Simulation summary

crystal; space group; method; mean distance from the Sn site to its 6 nearest neighbours [Å]
monoclinic CaLa2O6Sn; P2_1/c, monoclinic; GGA-PBEsol; 2.084
monoclinic O8SiSn3; P2/m, monoclinic; GGA-PBEsol; 2.055
monoclinic S3SeSn4; C2/m, monoclinic; r²SCAN; 2.932
monoclinic BaCaO6Sn2; Pm, monoclinic; LDA; 2.034
monoclinic HfO4Sn; P2/c, monoclinic; GGA-PBEsol; 2.076
monoclinic HfMg4O8Sn; C2/m, monoclinic; r²SCAN; 2.080